1. Sn substituting for Al at the Σ3 (111)[1-10] symmetric tilt grain boundary in CsCl-type NiAl, with 3.52 solute atoms per square nanometre: r²SCAN shortest Sn-Ni distance 2.65 Å, shortest Sn-Al distance 3.02 Å, Bader charge of the Sn solute 0.27 e, expansion normal to the boundary, relative to the clean one 0.18 Å